DFT results

Task: estimate the r²SCAN result for SnAu5 (R32).
Answer: unscreened intraband plasma energy 6.63 eV, smallest principal value of unscreened ħω_p 6.03 eV, plasmonic quality factor −ε1/ε2 at 633 nm 1.3, solar absorptance αs (opaque) 26 %, luminous transmittance T_lum for a 10 nm thin film 29 % and hyperbolic spectral bandwidth Δ(ħω) 0.00 eV

Task: estimate the r2SCAN+U result for CrMgF4 (C2/c).
Answer: compression modulus 63 GPa

Q: What does r²SCAN give for Al5Ir2 (P63/mmc)?
A: The DOS at the Fermi level is 0.083 per eV per atom.

Task: estimate the r2SCAN+rVV10 result for NiNbRb2S4 (Fddd).
Answer: electron effective mass along b 34 mₑ and me* along a 38 mₑ

Q: What does r²SCAN give for Pd4Sr2P3 (I-4m2)?
A: The Sr 4d PDOS at EF (states/eV/Sr atom) is 0.21, the Pd 4d PDOS at EF (states/eV/Pd atom) is 0.30 and the P 3p PDOS at EF (states/eV/P atom) is 0.42.

Q: What does r²SCAN give for Y8Ge5Bi (I-4)?
A: The N(EF) with SOC is 0.50 per eV per atom.

Task: estimate the r2SCAN+rVV10 result for C5H8N4O4 (Cc).
Answer: average Bader volume of C 5.5 Å3, average Bader volume of H 3.4 Å3, average Bader volume of O 17.2 Å3 and average Bader volume of N 15.5 Å3

Task: estimate the r²SCAN result for Co4Y3Ge4 (Immm).
Answer: occupation n_4d per Y atom 2.2, yttrium 4d band centre (filled states only, Fermi level at zero) -2.63 eV, occupation n_3d per Co atom 7.8, cobalt 3d band centre (filled states only, Fermi level at zero) -2.27 eV, occupation n_4s per Ge atom 1.4 and germanium 4s band centre (filled states only, Fermi level at zero) -9.06 eV

Task: estimate the r²SCAN result for Ti3TaPd (C2/m).
Answer: occupation n_3d per Ti atom 2.9, titanium 3d band centre (filled states only, Fermi level at zero) -1.27 eV, occupation n_5d per Ta atom 4.1, tantalum 5d band centre (filled states only, Fermi level at zero) -1.88 eV, occupation n_4d per Pd atom 9.2 and palladium 4d band centre (filled states only, Fermi level at zero) -4.11 eV

Q: What does r²SCAN give for FeCa3N3 (Cmcm)?
A: The elastic shear modulus is 49.9 GPa, the Young's modulus of elasticity is 127 GPa, the Poisson ratio (ν) is 0.27, the ρ is 3.40 g/cc, the modulus of hydrostatic compression is 93.8 GPa and the universal elastic anisotropy (AU) is 0.39.

Q: What does r²SCAN give for Cu2GaBSe4 (I-4)?
A: The C11 is 117 GPa, the C12 is 60.7 GPa, the C13 is 65.0 GPa, the C33 is 117 GPa, the C44 is 53.0 GPa and the C66 is 53.0 GPa.

Q: What does r²SCAN give for ZrTiPdCu (P4mm)?
A: The Vzz at the Cu nucleus is -1.80 ×10²¹ V/m², the Cu quadrupolar asymmetry parameter ηQ is 0.00, the unsigned quadrupole coupling constant (QCC) of Cu is 9.55 MHz and the highest ν_NQR(Cu) is 4.77 MHz.

Q: What does r²SCAN give for In9Ni4Dy11 (Cmmm)?
A: The intraband plasma frequency is 2.59 eV, the √⟨v_F²⟩ is 3.49 ×10⁵ m/s, the product of electrical resistivity ρ and carrier mean free path λ is 28.3 ×10⁻¹⁶ Ω m², the plasma frequency along the direction where it is lowest is 1.70 eV, the largest intraband plasma frequency is 3.68 eV and the product of resistivity and electron mean free path along the most favourable axis is 15.0 ×10⁻¹⁶ Ω m².

Task: estimate the r²SCAN result for RhMg3Ba (Pm-3m).
Answer: occupation n_5p per Ba atom 6.0, barium 5p band centre (filled states only, Fermi level at zero) -14.35 eV, occupation n_4d per Rh atom 9.1 and rhodium 4d band centre (filled states only, Fermi level at zero) -2.16 eV

Q: What does r2SCAN+rVV10 give for Fr2FeSe2 (Ibam)?
A: The electron effective mass along c is 2.2 mₑ, the electron effective mass along b is 16 mₑ and the me* along a is 20 mₑ.

Q: What does r2SCAN+rVV10 give for Cs2MgZnSb2 (Ibam)?
A: The average Bader volume of Cs is 39.9 Å3, the average Bader volume of Mg is 7.8 Å3, the average Bader volume of Zn is 18.4 Å3 and the average Bader volume of Sb is 48.9 Å3.